First-principles data

With MACE-MPA-0 (machine-learned potential), we obtain for orthorhombic LaNi2Sc (#38) (remark: without LO-TO splitting) a highest optical phonon frequency at Γ of 174 1/cm.

Calculations on ZnTiF6 (Fm-3m) (+1.5% biaxial strain in the (001) plane) with PET-MAD-S 1.6 (machine-learned potential) yield a strain-induced change in total energy of 4.056 meV atom⁻¹ and a mean biaxial stress (tension positive) of 2.846 GPa.